| compound | case | functional | energy relative to the unstrained cell [meV/atom] | uniaxial stress, positive in tension [GPa] |
|---|---|---|---|---|
| delta-Ni2Al3 | +0.8% [0001] uniaxial strain | EAM (force field) | 0.269 | 0.672 |